DFT results

We ran r²SCAN+rVV10 on Fm-3m Rh2P(111) on Pm-3m TmIn3(111) and found that its work of separation is 2.41 J/m², its shortest distance across is 2.63 Å and its contact potential is 0.52 eV.